DFT results

With RPBE on r2SCAN geometries, we obtain for the recoil ejection of HfF from the surface of fluorinated m-HfO2(-111) slab with F coverage of 18.3 nm⁻² (kick along the outward normal to the group HfF as a whole, which has 4 Hf-O and 4 Hf-F bonds to the surface and whose Hf lies 2.02 Å below the highest atom, 1.31 nm² cell at 0 K) (remark: not checked against measurements) an unrelaxed removal energy of neutral HfF (all atoms fixed) of 17.39 eV.